Compound  Space group  System  Theory  Result
CN|Ge1Si1|H at +1% strain with 25×10¹² electrons per cm²  -  -  r2SCAN  Stark contribution to the band-gap shift 38 meV
AlSiSr  P-6m2, No. 187  -  r²SCAN+rVV10  formation energy -0.48 eV per atom
GaInNi4Tm2  Pmm2, No. 25  -  r2SCAN  volume 16.3 Å³/atom
silicon containing 1×10¹³ boron atoms/cm³ and strained by −0.31%  -  -  VASP (PBEsol)  binding energy 37.3 meV; rms radius r_rms 2.93 nm; carrier freezeout temperature (Tfo) 43.7 K
Ba2NbO4  I4/mmm, No. 139  -  r²SCAN+rVV10  formation energy -3.09 eV per atom
CmNiSi3  I4mm, No. 107  compare: structure  BEEF-vdW against the same structure  E − E_ref in BEEF-vdW (ref: lower-energy structure in the trial report) 19 meV/atom
BCl2Hf2  R-3m, No. 166  -  rev-vdW-DF2  net spin moment 0.00 μB/atom
As2VZr2  P4/nmm, No. 129  -  PBEsol  ρ 7.30 g cm⁻³; electronic density of states at the Fermi level N(EF) 0.41 per eV per atom
BaCd2Sb2  P-3m1, No. 164  -  r²SCAN+rVV10  ρ 6.26 g cm⁻³; E_hull (compound itself excluded from the hull) -58 meV/atom; cohesion energy 2.78 eV per atom
TiGeO3  R-3  -  rev-vdW-DF2  computed minimum vertical gap of the isolated monolayer minus its band gap 0.29 eV; single-layer E_vac − E_VBM (E_vac − EF for a metal) 5.93 eV; work function difference ΔΦ between the two faces of a free-standing layer 0.00 eV; computed band gap shift of the free-standing single layer relative to the bulk 0.64 eV; total magnetic moment per area of an isolated single layer 0 μB per nm²
Lu3InSe5  P21/m  -  r²SCAN+rVV10  volume 26.9 Å³/atom
CrB-type nickel monoboride  -  H at an interstitial site (H_i)  r2SCAN  H binding energy (one added atom) -1.53 eV; V(host + one H atom) − V(host) 3.3 Å³; net cell magnetic moment change ΔM for one added H atom 0.00 μ_B
monoclinic InGaO3  C2/m  (100) surface  r²SCAN+rVV10  γ_surf 0.76 J/m2
Mg3Rh8Sn3Tl4  I4/mmm, No. 139  -  r2SCAN  formation energy -0.43 eV per atom
Au3Pd2Sm(0 1 1) surface  Imm2, No. 44  -  RPBE  DFT (RPBE) adsorption energy for C* 4.31 eV; RPBE adsorption energy of CH3 0.98 eV; RPBE adsorption energy of C relative to that of CH3 3.33 eV
B6MoNbTi  Cm, No. 8  -  r2SCAN  volume 8.8 Å³/atom